Relaxed structures from a DFT study of these cases:
- an In vacancy with added 3 H near the interface of amorphous HfO2 on amorphous In2O3
- an In vacancy near the interface of amorphous HfO2 on amorphous In2O3

They can include metastable forms and reference structures, such as a clean host or a free molecule. Learned potentials proposed many of the starting structures, and made any amorphous part.

A periodic cell (H3Hf40In51O158, charge +4), relaxed in r2SCAN:
252
Lattice="11 0 0 0 11 0 0 0 26.2338" pbc="T T T"
O 10.867 9.44 0.014
Hf 7.704 8.112 0.217
Hf 5.588 5.393 0.31
O 9.504 7.122 0.277
O 5.822 9.425 0.254
O 10.979 4.509 0.458
In 1.846 5.564 0.472
In 9.781 0.159 0.637
O 1.061 0.768 0.559
O 3.905 6.368 0.561
O 7.718 0.837 0.744
O 2.708 3.602 0.996
O 2.698 9.568 1.151
In 0.747 2.788 1.308
In 4.318 8.257 1.346
In 5.752 0.286 1.415
O 3.802 1.216 1.619
O 6.54 7.193 1.717
O 8.628 9.305 1.702
O 9.893 1.909 1.896
In 10.666 8.305 1.892
In 7.934 2.807 2.037
O 1.417 7.085 2.028
O 5.639 4.5 2.076
In 2.12 0.118 2.454
O 6.149 1.925 2.709
In 4.241 2.995 2.738
O 8.354 4.717 2.836
O 1.066 4.883 2.948
O 0.205 10.146 3.062
O 1.371 1.983 3.232
O 5.618 10.096 3.232
O 4.209 7.524 3.339
In 6.633 5.806 3.373
In 7.414 9.025 3.356
In 10.139 5.323 3.626
O 9.989 7.444 3.735
In 2.44 6.43 3.787
In 10.319 1.433 3.915
O 8.295 2.015 4.176
O 3.568 4.468 4.177
O 2.644 10.594 4.517
In 6.387 0.882 4.643
In 1.652 3.592 4.631
O 7.116 7.413 4.623
O 4.392 1.953 4.705
O 10.501 3.456 4.769
In 4.202 9.069 4.775
O 7.92 10.317 4.938
In 0.787 9.599 5.039
O 6.508 4.789 5.296
O 2.244 8.051 5.254
O 1.404 5.568 5.597
In 9.013 7.566 5.649
O 10.736 0.508 5.709
In 8.355 3.494 5.676
O 9.234 5.508 5.706
In 4.855 3.604 5.903
O 5.09 10.599 6.087
In 3.25 0.838 6.186
O 6.74 2.234 6.364
O 1.907 2.562 6.396
O 10.357 8.944 6.499
O 4.675 7.846 6.561
In 6.191 6.35 6.696
In 9.001 10.621 6.672
In 10.886 4.954 6.962
In 2.727 6.734 6.964
O 4.352 5.207 7.231
O 7.529 7.977 7.241
In 0.411 1.675 7.54
O 9.69 3.227 7.502
O 4.23 2.282 7.599
O 1.92 10.969 7.683
In 5.697 9.314 7.772
In 6.035 1.31 8.142
O 1.701 5.042 8.19
O 10.345 6.54 8.201
O 7.453 10.692 8.154
O 10.164 0.243 8.388
O 7.369 5.466 8.463
O 1.771 7.795 8.488
In 0.524 9.45 8.578
In 3.14 3.691 8.65
In 8.6 7.298 8.918
O 4.727 10.807 8.928
O 1.573 2.278 9.359
In 8.572 3.736 9.366
O 5.465 7.831 9.366
O 6.752 2.675 9.463
In 2.877 0.473 9.661
In 0.892 6.159 9.722
O 9.672 9.019 9.678
In 8.718 0.06 9.955
In 6.03 5.782 10.01
O 10.319 4.609 10.13
O 4.401 4.408 10.189
H 5.76 8.247 10.191
H 3.68 7.508 10.317
O 1.497 10.114 10.452
O 9.376 2.007 10.665
O 6.719 0.252 10.918
O 2.983 7.146 10.894
O 7.949 7.194 10.895
In 0.365 2.976 11.006
O 3.719 1.649 11.22
In 5.499 2.786 11.168
O 7.366 4.324 11.396
O 0.345 7.198 11.413
O 1.689 4.74 11.527
In 9.573 8.298 11.737
O 5.514 6.37 11.903
In 1.838 8.66 11.867
O 8.927 10.308 12.011
O 6.759 1.157 12.076
In 3.649 5.428 12.061
In 8.397 2.806 12.445
H 5.161 9.211 12.468
O 0.891 1.611 12.664
In 7.453 6.101 12.696
In 0.104 5.591 12.839
O 10.245 3.738 12.89
O 4.56 3.63 13.01
In 2.928 2.271 13.096
In 10.486 0.036 13.231
O 5.732 9.018 13.221
O 0.148 9.087 13.241
O 9.359 6.886 13.346
In 7.278 10.383 13.337
O 3.1 8.972 13.457
O 9.219 1.552 13.954
O 7.073 3.237 14.106
O 1.653 3.826 14.181
O 3.934 6.011 14.179
O 3.631 0.955 14.541
Hf 0.106 2.642 14.601
O 6.756 5.84 14.615
O 0.714 6.38 14.671
O 8.71 9.32 14.657
Hf 4.421 8.058 14.799
In 2.21 10.377 14.776
Hf 5.399 4.247 14.865
O 6.869 0.382 15.124
O 0.496 0.547 15.076
Hf 10.379 8.021 15.11
Hf 2.363 5.45 15.504
Hf 7.939 2.195 15.645
O 9.631 3.615 15.619
O 6.157 8.315 15.712
O 1.168 8.786 15.676
O 3.575 3.817 15.899
O 3.826 9.71 16.031
Hf 4.881 0.61 16.186
O 9.212 6.511 16.243
O 5.891 2.58 16.294
O 3.273 7.157 16.309
Hf 7.141 6.778 16.462
Hf 8.07 10.052 16.495
O 9.14 0.795 16.561
O 0.858 2.453 16.585
O 5.677 5.311 16.729
O 10.004 9.287 16.864
Hf 9.39 4.718 17.293
Hf 0.083 0.768 17.398
O 1.707 5.031 17.352
Hf 2.196 8.493 17.405
O 6.205 10.653 17.42
O 8.041 3.208 17.49
O 3.62 1.141 17.596
Hf 2.55 3.101 17.662
O 7.77 8.341 17.723
O 1.483 10.386 17.848
Hf 6.239 3.954 18.043
O 0.617 7.455 18.148
O 7.651 5.59 18.248
O 4.38 3.411 18.55
O 10.592 4.422 18.794
Hf 9.874 8.588 18.808
O 8.454 10.345 18.785
O 1.48 1.652 18.928
O 10.066 1.514 19.031
Hf 6.533 9.643 19.11
O 3.15 9.018 19.173
Hf 2.9 0.12 19.379
Hf 1.185 5.791 19.392
O 5.819 7.807 19.371
O 2.11 3.865 19.636
O 3.119 6.254 19.555
O 9.034 7.169 19.907
O 4.943 10.698 19.888
Hf 0.214 2.89 20.139
O 6.113 4.439 20.095
Hf 7.123 6.369 20.237
O 10.477 9.846 20.238
Hf 8.918 0.555 20.425
Hf 4.073 3.627 20.526
Hf 4.007 7.644 20.503
O 7.187 1.756 20.583
O 0.497 7.363 20.677
O 3.644 1.662 20.779
O 7.173 10.188 21.041
O 0.268 4.859 21.2
O 1.905 10.711 21.195
O 9.568 2.432 21.338
O 8.421 5.086 21.282
Hf 5.61 0.734 21.533
O 5.455 6.628 21.514
Hf 0.825 9.062 21.737
Hf 7.442 3.442 21.834
Hf 9.879 6.482 21.85
O 1.076 2.417 21.992
O 3.183 4.684 21.981
O 7.79 7.529 22.012
O 2.772 8.04 22.043
O 5.357 2.809 22.146
O 9.315 0.069 22.368
O 9.997 8.475 22.645
O 4.239 10.873 22.722
Hf 2.464 1.018 22.817
Hf 8.029 9.512 22.878
Hf 1.315 4.372 23.022
O 6.456 4.742 23.201
O 0.675 6.417 23.198
Hf 10.221 1.729 23.289
Hf 6.456 6.764 23.39
O 6.764 0.277 23.501
O 8.21 2.72 23.507
Hf 4.436 4.341 23.601
O 6.148 8.79 23.642
O 0.813 0.536 23.827
O 2.985 2.772 23.811
O 1.144 8.983 23.833
O 9.24 6.225 23.918
O 10.759 3.595 24.031
O 4.54 6.384 23.971
Hf 2.623 7.272 23.989
O 2.489 5.171 24.52
Hf 5.024 10.267 24.529
Hf 10.445 7.84 24.692
O 8.573 8.983 24.805
O 3.143 0.382 24.876
O 3.507 8.858 24.948
O 9.356 1.067 25.028
Hf 7.43 1.725 25.095
In 9.402 4.691 25.353
O 6.87 6.526 25.44
O 4.975 3.822 25.496
Hf 1.766 10.059 25.543
O 5.49 1.072 25.595
O 1.249 7.269 25.602
In 3.57 2.183 25.881
O 7.818 3.55 26.174

A periodic cell (H3Hf40In51O158, charge +4), relaxed in r2SCAN:
252
Lattice="11 0 0 0 11 0 0 0 26.2338" pbc="T T T"
O 10.895 9.474 0.03
Hf 7.741 8.164 0.231
Hf 5.548 5.4 0.263
O 9.533 7.144 0.272
O 5.858 9.462 0.259
O 0.004 4.543 0.461
In 1.846 5.629 0.525
O 1.099 0.812 0.581
O 3.912 6.426 0.577
In 9.817 0.198 0.651
O 7.741 0.878 0.768
O 2.742 3.655 1.019
O 2.753 9.609 1.171
In 5.766 0.328 1.426
In 0.785 2.847 1.366
In 4.373 8.295 1.392
O 3.82 1.264 1.643
O 8.675 9.348 1.714
O 6.603 7.344 1.822
O 9.929 1.947 1.915
In 10.694 8.34 1.914
In 7.957 2.819 2.037
O 5.639 4.559 2.05
O 1.436 7.141 2.079
In 2.144 0.153 2.47
O 6.16 1.97 2.729
In 4.264 3.042 2.775
O 8.396 4.736 2.798
O 1.091 4.84 2.973
O 0.23 10.181 3.083
O 5.617 10.119 3.228
O 1.395 2 3.286
In 6.684 5.815 3.343
In 7.401 9.011 3.338
O 4.219 7.537 3.367
In 10.171 5.314 3.633
O 9.995 7.439 3.732
In 2.438 6.451 3.81
In 10.329 1.454 3.933
O 8.306 2.037 4.189
O 3.605 4.499 4.257
O 2.66 10.63 4.534
In 6.396 0.898 4.653
O 4.4 1.986 4.736
In 1.686 3.602 4.688
O 7.147 7.399 4.652
O 10.528 3.463 4.836
In 4.202 9.098 4.778
O 7.921 10.316 4.919
In 0.811 9.639 5.059
O 6.535 4.786 5.267
O 2.248 8.081 5.28
O 1.437 5.591 5.628
O 10.71 0.512 5.722
In 8.374 3.491 5.717
O 9.246 5.516 5.702
In 9.077 7.574 5.654
In 4.92 3.623 5.962
O 5.108 10.607 6.092
In 3.27 0.842 6.213
O 6.755 2.234 6.394
O 1.893 2.607 6.512
O 4.682 7.863 6.531
O 10.394 8.953 6.509
In 6.281 6.455 6.554
In 8.961 10.581 6.678
In 10.877 4.959 6.97
In 2.756 6.76 6.987
O 7.588 8.043 7.233
O 4.527 5.277 7.388
In 0.34 1.643 7.534
O 9.676 3.238 7.546
O 4.245 2.282 7.571
O 1.907 10.958 7.673
In 5.689 9.322 7.794
In 6.037 1.326 8.193
O 1.696 5.055 8.185
O 10.306 6.53 8.233
O 7.43 10.709 8.18
O 10.133 0.199 8.376
O 7.395 5.475 8.415
O 1.765 7.771 8.508
In 2.911 3.492 8.574
In 0.499 9.413 8.565
O 4.698 10.815 8.915
In 8.531 7.272 8.962
O 5.448 7.734 9.255
O 1.454 2.168 9.409
O 6.566 2.912 9.371
In 8.519 3.77 9.426
In 5.588 5.494 9.45
In 2.846 0.402 9.693
In 0.86 6.134 9.735
O 9.674 8.997 9.686
In 8.749 0.007 9.975
O 4.115 4.178 10.145
H 5.922 7.897 10.091
O 10.279 4.613 10.192
H 3.712 7.509 10.373
O 1.454 10.07 10.445
O 9.326 1.99 10.656
O 6.722 0.434 10.775
O 2.984 7.155 10.914
O 7.877 7.367 10.924
In 0.303 2.933 11.056
In 5.453 2.757 11.171
O 3.711 1.53 11.269
O 7.404 4.196 11.442
O 0.329 7.186 11.417
O 1.607 4.719 11.535
O 5.471 6.09 11.47
In 9.561 8.293 11.761
In 1.81 8.643 11.873
In 3.587 5.357 11.988
O 8.877 10.299 12.036
O 6.733 1.106 12.066
H 5.24 9.07 12.224
In 8.389 2.734 12.504
In 7.318 6.081 12.484
O 0.851 1.538 12.718
In 0.01 5.575 12.823
O 10.238 3.681 12.933
O 4.542 3.589 12.995
O 5.747 8.858 13.018
In 2.906 2.211 13.1
O 9.294 6.84 13.323
O 0.142 9.042 13.257
O 3.093 9.021 13.439
In 7.221 10.28 13.359
In 10.407 10.952 13.359
O 9.21 1.517 14.018
O 3.837 6.043 14.044
O 7.081 3.173 14.176
O 1.668 3.771 14.179
O 6.605 5.845 14.428
O 3.644 0.936 14.569
Hf 0.11 2.612 14.619
O 0.678 6.32 14.678
Hf 4.392 8.019 14.694
O 8.773 9.344 14.651
Hf 5.413 4.178 14.826
In 2.204 10.378 14.784
O 6.869 0.317 15.125
O 0.492 0.524 15.148
Hf 10.37 7.947 15.118
Hf 2.366 5.419 15.463
O 6.173 8.313 15.49
Hf 7.948 2.126 15.708
O 9.624 3.551 15.67
O 1.148 8.783 15.691
O 3.596 3.805 15.876
O 3.815 9.669 16.047
Hf 4.893 0.588 16.213
O 9.139 6.426 16.165
O 3.308 7.12 16.25
O 5.892 2.522 16.329
Hf 7.11 6.756 16.334
Hf 8.082 9.979 16.519
O 9.168 0.716 16.614
O 0.891 2.465 16.597
O 5.724 5.263 16.65
O 9.908 9.006 16.917
Hf 9.357 4.702 17.309
O 1.767 5.02 17.346
Hf 0.115 0.807 17.438
Hf 2.29 8.505 17.363
O 8.041 3.165 17.544
O 6.254 10.704 17.456
O 3.594 1.097 17.603
O 7.481 8.314 17.614
Hf 2.575 3.098 17.662
O 1.383 10.317 17.936
Hf 6.25 3.948 18.04
O 0.748 7.413 18.108
O 7.633 5.592 18.224
O 4.399 3.396 18.547
O 10.614 4.445 18.776
O 8.531 10.207 18.812
O 1.488 1.649 18.948
O 10.059 1.543 19.038
Hf 10.132 8.582 18.95
Hf 6.561 9.629 19.118
O 3.179 9.001 19.174
Hf 2.912 0.11 19.412
Hf 1.236 5.789 19.363
O 5.812 7.824 19.458
O 2.126 3.86 19.628
O 3.176 6.215 19.598
O 9.023 7.239 19.854
O 4.957 10.698 19.896
Hf 0.221 2.915 20.148
O 6.122 4.457 20.085
Hf 7.136 6.385 20.226
O 10.545 9.952 20.339
Hf 8.936 0.545 20.431
Hf 4.086 3.648 20.523
Hf 4.025 7.631 20.546
O 7.205 1.77 20.582
O 0.456 7.469 20.587
O 3.664 1.674 20.774
O 7.193 10.213 21.044
O 0.297 4.916 21.177
O 1.965 10.711 21.232
O 9.58 2.457 21.341
O 8.443 5.116 21.27
Hf 5.623 0.75 21.526
O 5.48 6.61 21.562
Hf 7.468 3.457 21.827
Hf 0.87 9.089 21.795
Hf 9.886 6.524 21.854
O 1.089 2.454 21.996
O 3.19 4.694 21.986
O 7.813 7.553 21.997
O 5.373 2.838 22.134
O 2.77 8.021 22.071
O 9.298 0.113 22.388
O 10.014 8.508 22.66
O 4.264 10.906 22.738
Hf 2.484 1.052 22.839
Hf 8.039 9.539 22.894
Hf 1.312 4.425 23.026
O 6.493 4.741 23.225
O 0.636 6.45 23.206
Hf 10.232 1.759 23.296
Hf 6.533 6.758 23.42
O 6.781 0.282 23.519
O 8.213 2.718 23.498
Hf 4.455 4.357 23.588
O 6.176 8.788 23.658
O 0.821 0.557 23.815
O 3.002 2.796 23.83
O 9.181 6.265 23.911
O 1.175 9.004 23.863
O 10.751 3.641 24.021
O 4.601 6.377 24.039
Hf 2.656 7.286 24.037
O 2.497 5.205 24.517
Hf 5.054 10.287 24.539
Hf 10.474 7.855 24.703
O 8.604 9.02 24.817
O 3.157 0.399 24.888
O 9.378 1.103 25.045
O 3.545 8.877 24.96
Hf 7.448 1.75 25.105
In 9.413 4.738 25.368
O 4.979 3.815 25.483
O 6.883 6.558 25.509
O 5.507 1.094 25.608
O 1.285 7.317 25.623
Hf 1.804 10.065 25.584
In 3.565 2.201 25.903
O 7.838 3.571 26.168

A periodic cell (H3Hf40In51O158, charge +3, net moment 1 μB), relaxed in r2SCAN:
252
Lattice="11 0 0 0 11 0 0 0 26.2338" pbc="T T T"
O 10.896 9.503 0.015
Hf 5.383 5.525 0.175
Hf 7.722 8.214 0.248
O 5.845 9.51 0.231
O 9.516 7.213 0.307
O 10.941 4.576 0.402
O 1.093 0.848 0.53
In 9.816 0.233 0.61
O 3.769 6.558 0.583
O 7.724 0.886 0.718
In 1.698 5.746 0.759
O 2.707 3.72 0.965
O 2.805 9.706 1.134
In 0.761 2.896 1.334
In 5.733 0.383 1.369
In 4.362 8.364 1.482
O 3.786 1.311 1.567
O 8.655 9.423 1.706
O 9.916 1.988 1.841
O 6.521 7.466 1.825
In 10.648 8.421 1.948
In 7.944 2.856 1.973
O 5.535 4.712 1.98
O 1.411 7.358 2.183
In 2.144 0.188 2.454
O 6.098 2.088 2.611
In 4.196 3.127 2.643
O 0.994 4.839 2.858
O 8.243 4.691 3.021
O 0.185 10.272 3.097
O 1.366 2.002 3.248
O 5.602 10.199 3.213
In 7.399 9.064 3.344
In 6.515 5.932 3.364
O 4.199 7.556 3.454
In 10.119 5.406 3.577
O 9.847 7.516 3.738
In 2.344 6.512 3.825
In 10.306 1.424 3.861
O 8.265 1.935 4.037
O 3.481 4.53 4.138
In 6.343 0.935 4.515
O 2.657 10.59 4.506
O 4.334 1.983 4.607
In 1.558 3.643 4.605
O 7.019 7.504 4.646
O 10.414 3.465 4.738
In 4.197 9.078 4.905
O 7.83 10.34 4.969
In 0.774 9.649 5.06
O 6.383 4.912 5.281
In 8.275 3.58 5.386
O 2.212 8.101 5.363
O 1.257 5.624 5.541
O 9.15 5.532 5.632
O 10.698 0.531 5.692
In 8.905 7.579 5.703
In 4.749 3.69 5.765
In 3.184 0.906 6.116
O 6.708 2.361 6.168
O 5.058 10.689 6.19
O 1.835 2.625 6.422
O 10.333 8.947 6.492
In 8.968 10.639 6.646
O 4.602 7.924 6.744
In 6.057 6.348 6.814
In 10.711 4.974 6.918
In 2.596 6.735 7.003
O 4.179 5.223 7.173
O 7.457 7.927 7.248
O 4.208 2.363 7.447
O 9.618 3.171 7.445
In 0.307 1.666 7.498
O 1.876 10.934 7.601
In 6.016 1.411 7.849
In 5.713 9.402 7.858
O 1.488 5.05 8.128
O 7.416 10.826 8.12
O 9.998 6.486 8.228
O 10.133 0.184 8.377
In 2.913 3.639 8.46
O 7.182 5.311 8.546
In 0.387 9.337 8.54
O 1.707 7.709 8.63
O 4.721 0.073 9.068
In 8.221 7.258 9.099
O 1.457 2.22 9.34
In 8.649 3.604 9.316
O 6.028 8.166 9.505
In 2.648 0.418 9.59
O 6.607 2.513 9.556
In 0.548 6.095 9.661
O 9.574 8.934 9.657
H 2.983 7.395 10.008
In 8.718 10.932 9.978
O 3.984 4.205 10.136
In 5.956 4.572 10.061
O 10.305 4.471 10.151
H 6.171 8.737 10.28
O 1.353 10.028 10.404
O 9.29 1.933 10.636
In 5.481 1.096 10.841
O 3.24 7.323 10.95
H 5.43 6.954 11.045
In 0.329 2.895 11.083
O 6.78 10.435 11.064
O 8.012 7.343 11.154
O 3.522 1.27 11.355
O 7.615 4.371 11.384
O 0.413 7.149 11.435
O 1.57 4.677 11.553
O 5.542 6.13 11.554
In 9.706 8.327 11.783
In 1.91 8.66 11.844
In 3.516 5.358 11.902
O 9.154 10.357 12.022
O 6.737 1.3 12.485
In 8.344 2.741 12.458
In 7.502 6.095 12.678
O 0.913 1.585 12.762
O 10.218 3.699 12.942
In 0.108 5.554 12.9
In 2.979 2.303 13.104
O 4.476 3.76 13.094
In 7.37 10.383 13.227
O 0.312 9.035 13.288
O 9.426 6.883 13.436
O 3.242 9.127 13.393
In 10.507 10.949 13.444
O 6.216 8.58 13.707
O 3.539 6.273 13.879
O 9.271 1.552 14.028
O 7.244 3.376 14.24
O 1.657 3.851 14.202
O 6.402 5.973 14.446
O 3.713 0.985 14.562
Hf 0.133 2.639 14.614
Hf 4.338 8 14.621
O 8.954 9.466 14.621
Hf 5.445 4.114 14.836
O 0.661 6.301 14.807
In 2.297 10.418 14.781
O 6.975 0.31 15.117
Hf 10.454 7.976 15.128
O 0.584 0.544 15.19
O 6.399 8.495 15.201
Hf 2.39 5.437 15.469
Hf 8.013 2.122 15.684
O 9.685 3.559 15.709
O 1.26 8.806 15.701
O 3.622 3.825 15.882
O 3.921 9.651 16.024
Hf 4.961 0.595 16.198
O 9.087 6.385 16.156
O 5.933 2.511 16.273
Hf 7.128 6.707 16.341
O 3.449 7.102 16.275
Hf 8.15 10.008 16.488
O 9.252 0.724 16.625
O 0.946 2.495 16.601
O 5.755 5.215 16.665
O 9.88 8.889 16.933
Hf 9.378 4.694 17.324
Hf 0.195 0.823 17.435
O 1.831 5.042 17.369
O 7.175 8.368 17.401
Hf 2.377 8.493 17.374
O 6.345 10.827 17.465
O 3.612 1.07 17.561
Hf 2.622 3.107 17.649
O 8.073 3.147 17.551
O 1.399 10.281 17.972
Hf 6.294 3.925 18.06
O 0.831 7.416 18.111
O 7.639 5.604 18.221
O 4.457 3.33 18.548
O 10.659 4.449 18.766
O 8.553 10.12 18.772
O 1.536 1.647 18.942
O 10.103 1.527 19.024
Hf 10.222 8.585 18.973
Hf 6.553 9.649 19.08
O 3.262 9.004 19.175
Hf 2.952 0.106 19.407
Hf 1.295 5.785 19.361
O 5.854 7.845 19.516
O 2.175 3.857 19.612
O 3.223 6.237 19.611
O 9.02 7.276 19.791
O 4.996 10.742 19.865
Hf 0.254 2.913 20.131
O 6.146 4.467 20.089
Hf 7.148 6.402 20.256
Hf 8.96 0.523 20.395
O 10.558 9.972 20.367
O 7.232 1.771 20.545
Hf 4.125 3.621 20.52
O 0.467 7.492 20.589
Hf 4.06 7.63 20.607
O 3.668 1.662 20.792
O 7.218 10.206 21.003
O 0.341 4.925 21.148
O 8.489 5.116 21.245
O 2.002 10.674 21.209
O 9.601 2.452 21.307
Hf 5.668 0.746 21.529
O 5.494 6.605 21.619
Hf 7.505 3.454 21.795
Hf 0.891 9.095 21.838
O 3.229 4.687 21.944
Hf 9.908 6.534 21.854
O 1.114 2.448 21.961
O 7.843 7.546 21.979
O 5.414 2.822 22.118
O 2.767 7.978 22.115
O 9.283 0.121 22.356
O 10.021 8.518 22.671
O 4.283 10.877 22.697
Hf 2.517 1.044 22.799
Hf 8.046 9.539 22.874
Hf 1.336 4.429 22.998
O 6.529 4.739 23.198
O 0.565 6.417 23.224
Hf 10.252 1.741 23.255
O 6.789 0.28 23.464
O 8.242 2.731 23.472
Hf 6.627 6.738 23.47
Hf 4.476 4.375 23.564
O 6.186 8.774 23.629
O 0.827 0.509 23.722
O 3.016 2.8 23.783
O 9.09 6.277 23.901
O 1.178 8.967 23.896
O 10.776 3.617 23.975
Hf 2.657 7.272 24.116
O 4.691 6.351 24.18
O 2.549 5.21 24.42
Hf 5.051 10.272 24.52
Hf 10.461 7.858 24.735
O 3.15 0.414 24.828
O 8.581 9.026 24.805
O 3.551 8.896 24.948
O 9.379 1.081 24.987
Hf 7.446 1.745 25.068
In 9.4 4.687 25.268
O 5.496 1.114 25.535
O 4.968 3.835 25.465
O 6.899 6.568 25.563
O 1.252 7.278 25.635
Hf 1.81 10.098 25.585
In 3.535 2.233 25.848
O 7.873 3.533 26.123

A periodic cell (H3Hf40In51O158, charge +3, net moment 1 μB), relaxed in r2SCAN:
252
Lattice="11 0 0 0 11 0 0 0 26.2338" pbc="T T T"
O 10.902 9.502 0.018
Hf 5.385 5.505 0.178
O 5.848 9.5 0.242
O 9.522 7.213 0.315
Hf 7.73 8.214 0.26
O 10.949 4.574 0.405
O 1.101 0.846 0.533
In 9.821 0.232 0.61
O 3.78 6.547 0.598
O 7.731 0.886 0.718
In 1.701 5.75 0.77
O 2.719 3.718 0.97
O 2.814 9.7 1.136
In 0.77 2.892 1.331
In 5.746 0.376 1.378
In 4.372 8.357 1.483
O 3.798 1.306 1.574
O 8.666 9.432 1.716
O 9.924 1.989 1.844
O 6.561 7.483 1.875
In 7.956 2.861 1.98
O 5.558 4.718 1.992
In 10.648 8.422 1.958
O 1.413 7.364 2.196
In 2.153 0.183 2.456
O 6.113 2.086 2.616
In 4.214 3.124 2.646
O 1.005 4.848 2.867
O 8.25 4.686 3.061
O 0.193 10.271 3.103
O 1.376 2 3.246
O 5.623 10.197 3.23
In 6.522 5.939 3.398
In 7.421 9.049 3.365
O 4.207 7.55 3.455
In 10.129 5.416 3.599
In 2.351 6.513 3.837
O 9.837 7.524 3.759
In 10.322 1.425 3.864
O 8.281 1.926 4.046
O 3.504 4.523 4.143
In 6.357 0.93 4.522
O 2.666 10.58 4.506
O 4.353 1.972 4.614
In 1.578 3.638 4.601
O 10.431 3.473 4.739
O 7.03 7.51 4.708
In 4.208 9.074 4.904
O 7.83 10.328 4.997
In 0.776 9.637 5.063
O 6.398 4.911 5.313
In 8.289 3.577 5.392
O 2.209 8.097 5.386
O 1.293 5.612 5.553
O 10.713 0.52 5.693
O 9.168 5.532 5.672
In 4.765 3.681 5.773
In 8.901 7.574 5.751
In 3.194 0.893 6.117
O 6.731 2.342 6.185
O 5.062 10.674 6.214
O 1.846 2.608 6.414
O 10.326 8.946 6.509
O 4.605 7.898 6.705
In 8.976 10.65 6.653
In 10.755 4.938 6.922
In 6.057 6.33 6.874
In 2.633 6.725 7.03
O 4.207 5.201 7.207
O 4.217 2.351 7.441
O 9.638 3.14 7.421
O 7.438 7.902 7.389
In 0.332 1.645 7.501
O 1.888 10.922 7.616
In 6.015 1.392 7.861
In 5.701 9.372 7.875
O 1.535 5.029 8.125
O 7.412 10.789 8.147
O 10.132 6.498 8.207
O 10.137 0.176 8.379
In 2.942 3.613 8.479
O 7.219 5.269 8.572
In 0.4 9.327 8.555
O 1.722 7.69 8.669
O 4.738 0.089 9.088
In 8.377 7.12 9.105
O 1.461 2.213 9.348
In 8.636 3.523 9.282
In 2.664 0.418 9.613
O 6.63 2.501 9.554
O 5.512 8.136 9.551
In 0.649 6.029 9.71
H 4.56 8.016 9.738
O 9.591 8.91 9.659
In 8.717 10.898 9.963
O 10.27 4.453 10.093
In 5.966 4.557 10.097
O 4 4.157 10.167
O 1.348 10.032 10.404
O 9.262 1.908 10.637
H 6.277 9.366 10.626
O 3.157 7.269 10.777
In 5.536 1.025 10.888
H 5.535 7.004 10.962
O 6.692 10.173 11.02
In 0.281 2.88 11.075
O 7.932 7.356 11.093
O 3.553 1.237 11.366
O 7.578 4.418 11.439
O 0.355 7.14 11.436
O 1.52 4.702 11.49
O 5.481 6.205 11.534
In 9.645 8.328 11.782
In 1.895 8.616 11.801
In 3.479 5.346 11.88
O 9.094 10.367 12.002
O 6.718 1.36 12.503
In 8.275 2.76 12.48
O 0.903 1.582 12.741
In 7.419 6.147 12.691
O 10.194 3.689 12.917
In 0.05 5.552 12.896
In 2.989 2.287 13.087
O 4.454 3.787 13.097
In 7.315 10.473 13.201
O 0.29 9.036 13.256
O 3.252 9.08 13.342
O 9.348 6.896 13.414
In 10.465 10.943 13.437
O 6.229 8.653 13.734
O 3.433 6.291 13.824
O 9.255 1.569 14.027
O 1.64 3.858 14.159
O 7.286 3.526 14.32
O 6.216 6.091 14.438
O 3.695 0.97 14.551
Hf 0.132 2.626 14.594
Hf 4.362 7.946 14.582
O 8.963 9.504 14.606
In 2.291 10.382 14.72
Hf 5.422 4.128 14.846
O 0.596 6.289 14.8
O 6.969 0.34 15.131
Hf 10.427 7.995 15.117
O 0.582 0.528 15.161
O 6.429 8.548 15.22
Hf 2.345 5.437 15.443
Hf 8.005 2.147 15.678
O 9.717 3.559 15.72
O 1.243 8.793 15.676
O 3.598 3.838 15.869
O 3.909 9.63 15.983
O 9.041 6.39 16.125
Hf 4.952 0.583 16.182
O 3.446 7.083 16.239
O 5.916 2.513 16.264
Hf 7.096 6.728 16.345
Hf 8.135 10.02 16.474
O 9.246 0.732 16.62
O 0.968 2.476 16.57
O 5.754 5.21 16.666
O 9.864 8.884 16.924
Hf 9.37 4.707 17.31
Hf 2.382 8.496 17.34
Hf 0.194 0.821 17.415
O 1.811 5.041 17.354
O 7.177 8.371 17.416
O 8.073 3.156 17.545
O 6.324 10.812 17.462
O 3.617 1.064 17.557
Hf 2.618 3.11 17.638
O 1.393 10.276 17.953
Hf 6.293 3.925 18.061
O 0.834 7.423 18.101
O 7.628 5.612 18.223
O 4.451 3.335 18.539
O 10.648 4.453 18.757
O 8.55 10.127 18.768
O 1.535 1.646 18.928
O 10.106 1.523 19.018
Hf 10.222 8.587 18.966
O 3.264 8.999 19.148
Hf 6.553 9.648 19.08
Hf 1.29 5.788 19.349
Hf 2.95 0.102 19.392
O 5.851 7.842 19.515
O 2.169 3.859 19.602
O 3.22 6.233 19.608
O 9.019 7.28 19.792
O 4.99 10.731 19.871
Hf 0.251 2.913 20.12
O 6.141 4.465 20.09
Hf 7.145 6.402 20.257
Hf 8.961 0.522 20.389
O 10.557 9.971 20.363
O 7.23 1.77 20.542
Hf 4.119 3.618 20.512
O 0.466 7.494 20.584
Hf 4.056 7.632 20.597
O 3.668 1.66 20.784
O 7.217 10.205 21.006
O 0.338 4.927 21.142
O 8.487 5.116 21.246
O 2.006 10.669 21.201
O 9.599 2.452 21.302
Hf 5.667 0.743 21.526
O 5.49 6.611 21.621
Hf 7.503 3.453 21.794
Hf 0.89 9.095 21.834
O 3.227 4.681 21.94
Hf 9.906 6.535 21.851
O 1.113 2.448 21.952
O 7.843 7.543 21.984
O 5.412 2.821 22.116
O 2.766 7.978 22.11
O 9.283 0.121 22.353
O 10.021 8.518 22.674
O 4.285 10.878 22.7
Hf 2.516 1.042 22.793
Hf 8.047 9.539 22.876
Hf 1.334 4.428 22.99
Hf 10.252 1.739 23.249
O 6.527 4.739 23.199
O 0.564 6.415 23.222
O 6.791 0.279 23.469
O 8.241 2.732 23.473
Hf 6.623 6.738 23.475
Hf 4.473 4.37 23.56
O 6.188 8.774 23.633
O 0.826 0.506 23.711
O 3.017 2.794 23.782
O 9.091 6.276 23.909
O 1.18 8.962 23.896
O 10.778 3.614 23.973
Hf 2.657 7.268 24.11
O 4.689 6.346 24.182
O 2.549 5.207 24.412
Hf 5.052 10.27 24.521
Hf 10.463 7.856 24.737
O 3.149 0.408 24.828
O 8.583 9.023 24.811
O 3.555 8.889 24.949
O 9.383 1.083 24.986
Hf 7.448 1.743 25.069
In 9.408 4.68 25.267
O 5.499 1.104 25.543
O 4.971 3.822 25.461
O 6.887 6.576 25.581
O 1.258 7.274 25.637
Hf 1.816 10.088 25.588
In 3.537 2.224 25.851
O 7.877 3.536 26.13
